Calculated properties

Fe4OsRh3 (Im-3m) was studied in r²SCAN, where its cell volume per atom equals 13.4 Å^3/atom. Within LAK, CrS2Tl (R-3m, no. 166) is found to have a calculated electronic band gap from the Lebeda–Aschebrock–Kümmel (LAK) meta-GGA of 0.32 eV.